DFT results

An O atom (bonded to 3 In and 1 Zn at 1.98 to 2.32 Å) in low-density amorphous InGaZnO4 (5.53 g/cm³) (defect-free, quenched sample 4) was studied in r2SCAN with semicore states (remark: such values missed their lab check; a learned potential made the glass), where its electric quadrupole coupling constant C_Q of the O-17 nucleus equals -2.46 MHz.